Simulation summary

gaseous CrO2Et2⁻, doublet, anion of: diethyldioxochromium / ωB97X-D3(BJ) / Cr-O distance (center to ligand) 1.594 Å / Cr-C distance (center to ligand) 2.026 Å / C-Cr-C angle 96 degrees / C-Cr-O angle 108 degrees / O-Cr-O angle 125 degrees
amorphous oxide of Ga and Zn in the atomic ratio 1:5, O atom (bonded to 2 Ga and 2 Zn; 2.82 Å from the defect) at an O vacancy with one H 2.8 Å away (charge -1; as H on metal; the missing O was bonded to 1 Ga and 2 Zn; the metals nearest to the vacant site are Zn at 1.5 Å, Ga at 1.6 Å, Zn at 1.9 Å, Zn at 3.2 Å and Zn at 3.5 Å) / DFT-r2SCAN (remark: not checked against measurements; a learned potential made the glass; metals trap two of the electrons, and in HSE06 such forms are almost never as stable as charge +1; without the cell's charged background, about 0.2 eV higher per unit of positive charge; with the core hole its sign may differ) / initial-state O 1s binding-energy shift (relative to its element's mean in the defect-free film) 0.00 eV / initial-state O 1s binding-energy shift (relative to the same atom without the defect) -0.04 eV
amorphous InGaZnO_x (In/Ga/Zn molar ratio 1/1/2), random O atom, defect-free / r²SCAN with half a core hole (remark: such values missed their lab check; a learned potential made the glass) / onset of the O K-edge absorption (where the cross-section reaches 0.25 Mb, with 1 eV broadening, calibrated to ZnO's measured peak, mean over 64 sites) 532.01 eV / onset of the O K-edge absorption (where the cross-section reaches 0.25 Mb, with 1 eV broadening, calibrated to ZnO's measured peak, lowest of 64 sites) 530.73 eV / onset of the O K-edge absorption (where the cross-section reaches 0.25 Mb, with 1 eV broadening, calibrated to ZnO's measured peak, highest of 64 sites) 533.12 eV / scatter (1σ) of the onset of the O K-edge absorption (over 64 sites) 0.55 eV / onset of the O K-edge absorption (where the cross-section reaches 0.25 Mb, with 1 eV broadening, calibrated to ZnO's measured peak, mean over the 5 sites where it's bonded to 2 Ga and 1 Zn) 532.72 eV
non-crystalline InGaZnO$_{4}$ formed by cooling at 3 kelvin per picosecond, O atom (of a hydroxyl; neighbours Zn at 2.05 Å (which has 5 O), Zn at 2.08 Å (5 O), In at 2.34 Å (5 O); H at 0.973 Å; 0.97 Å from the defect) at interstitial H (charge +1; as a hydroxyl; nearest metals Zn at 2.5 Å, Zn at 2.6 Å, In at 2.7 Å, Zn at 2.9 Å and Zn at 3.0 Å), 1 eV broadening, energy scale calibrated to ZnO's measured peak / r²SCAN with a full core hole (remark: not checked against measurements; a learned potential made the glass) / peak cross-section of the O K-edge absorption (1st of 2 peaks) 1.50 Mb / peak cross-section of the O K-edge absorption (2nd of 2 peaks) 0.50 Mb
hexagonal CdS [P6$_{3}$mc, no. 186], wurtzite structure, in shear on (10-10) along [-12-10], other stresses relaxed / DFT-PBEsol / true shear stress (at 21% shear strain) 2.63 GPa / true shear stress (at 24.5% shear strain) 2.75 GPa / true shear stress (at 28% shear strain) 2.72 GPa / true shear stress (at 31.5% shear strain) 2.53 GPa
reaction Ti(CH3CH(CH3)O)* → TiO* + CH3CHCH3* on N/Ti-terminated TiN(100) / RPBE//rev-vdW-DF2 (remark: this method puts whole depositions too far uphill) / reaction energy (each species adsorbed separately) -0.55 eV
HF-treated amorphous HfO$_{2}$ with 0.8 HF/nm² adsorbed on a surface that started with 6.7 OH/nm², 1.20 nm² cell / r²SCAN+rVV10 (remark: a rebuilt layer, which a real surface needn't reach; one patch of a glass that a learned potential made) / highest occupied level of the slab's upper half (relative to vacuum) -5.83 eV / lowest unoccupied level of the slab's upper half (relative to vacuum) -1.64 eV
O vacancy near the a-Al$_{2}$O$_{3}$/ZnO(11$\bar{2}$0) interface, 3.9 Å into the ZnO from interface 2, at a site bonded to 4 Zn / TASK (remark: one site in one model; a metastable level in HSE06; the same calculation in HSE06 missed its lab check) / transition level above valence band of ZnO (+2/+1) 0.87 eV / transition level above valence band of ZnO (+1/0) 0.22 eV
amorphous oxide of In and Zn in the atomic ratio 5:1, Zn atom (bonded to 5 O; 3.71 Å from the defect) at an O vacancy holding two H (charge 0; as two H on metals; the missing O was bonded to 3 In; nearest metals In at 2.0 Å, In at 2.1 Å, In at 2.2 Å, In at 3.3 Å and Zn at 3.3 Å) / DFT-r2SCAN (remark: such values missed their lab check; a learned potential made the glass) / quadrupole coupling C_Q of ⁶⁷Zn -22.4 MHz / field-gradient asymmetry η 0.41
gas-phase dissociative ionization e⁻ + BPhCl2 → BCl2 + Ph⁺ + 2 e⁻ / PBE0-D3(BJ)//ωB97X-D3(BJ) (remark: not checked against measurements) / thermochemical threshold energy at 0 K 13.22 eV
a shorted capacitor of wurtzite Al0.67Sc0.33N (0001) between Pt(111) electrodes, 8 cation planes thick, ordered alloy with zigzag chains of the rarer cation, fcc Pt strained to fit the film, single domain, with 1/3 F added for each outermost cation at its top interface, polarized toward the top interface / LDA on r²SCAN+rVV10 geometries (remark: not checked against measurements) / out-of-plane electric field in the film (negative if it opposes the polarization) -4.2 MV/cm
bare Ta(110), surface Ta atom (bonded to 10 Ta, and to N of the adsorbate; 0.2 Å above the adsorbate-free surface's top heavy atom; one of 2 alike) beside intact adsorbed HfCp(NMe2)3, coverage 0.81 per nm² / PBEsol ΔSCF on r²SCAN+rVV10 geometries (remark: its lab check passed, but had no case like this; partly dissociated, with a bond stretched by over 18%) / core-level Ta 4f7/2 binding energy (from the Fermi level, calibrated to one measured line) 21.97 eV / core-level Ta 4f7/2 binding-energy shift (relative to the substrate's own line) 0.40 eV
aqueous etch step in which H2O, aided by the F⁻ ion, breaks the Si-O bond of the SiO$_{2}$ model cluster Si(OSiH$_{3}$)$_{3}$-OH, 3 further explicit waters, etchant at 1 mol/L, associative path / ωB97M-V/SMD//B3LYP-D4 (remark: this method missed its lab check) / electronic energy of the product complex relative to the separated reactants -50.5 kJ/mol
clean Mo(110) surface after addition of 28.6 H/nm², recoil ejection of MoH2 from the surface, kick along the outward normal to the group MoH2 as a whole, which has 6 Mo-Mo and 5 Mo-H bonds to the surface and whose Mo lies 1.59 Å below the highest atom, 0.84 nm² cell at 0 K, one trajectory after a recoil of 6.639 eV, the departing fragment being the kicked atoms with any ligands that hung on them, less any that have broken away / r²SCAN molecular dynamics / rise of the departing fragment (at 16.19 fs) 0.57 Å / rise of the departing fragment (at 31.59 fs) 1.05 Å / rise of the departing fragment (at 49.19 fs) 1.51 Å / rise of the departing fragment (at 73.39 fs) 2.02 Å / rise of the departing fragment (at 104.42 fs) 2.50 Å / rise of the departing fragment (at 145.54 fs) 3.01 Å
MgO [Fm-3m], Ga on Mg's site, charge 0, spin 1/2, about Oh symmetry, nucleus: Ga with 6 O at 2.16 to 2.19 Å, part of the defect and with the most spin / PBEsol on HSE06 geometries (remark: this charge is never the stable one) / quadrupole coupling eQVzz/h of ⁶⁹Ga 0.00 MHz / net spin on the atom (in its Voronoi cell) 0.309 electrons
AcBbA BcCaB-stacked bilayer Ga$_{2}$Te$_{3}$ (α-In$_{2}$Se$_{3}$ structure) with the tetrahedral sides facing each other, sites lettered from the bottom, anions in capitals / rev-vdW-DF2 with spin-orbit coupling (remark: not checked against measurements; rough, as the gap is nearly or fully closed; a layer's own planes slip at some shifts, so it may keep its form only by symmetry) / calculated band gap 0.03 eV